Computed values

At the anisotropic Eliashberg theory in r²SCAN level, trititanium aluminide in P6_3/mmc shows a superconducting temperature by anisotropic Eliashberg theory in r2SCAN, with any correction for spin-orbit coupling of 0.0 K.
At the anisotropic Eliashberg theory in r²SCAN level, intermetallic Ti5Be3 in P4/mmm shows a superconducting temperature by anisotropic Eliashberg theory in r2SCAN, with any correction for spin-orbit coupling of 1.1 K.
According to anisotropic Eliashberg theory in r²SCAN, intermetallic CaMg4Ag2 in P4_2/mnm has a superconducting temperature by anisotropic Eliashberg theory in r2SCAN, with any correction for spin-orbit coupling of 0.0 K.
At the anisotropic Eliashberg theory in r²SCAN level, Ti4Al2ON in P-3m1 shows a superconducting temperature by anisotropic Eliashberg theory in r2SCAN, with any correction for spin-orbit coupling of 2.2 K.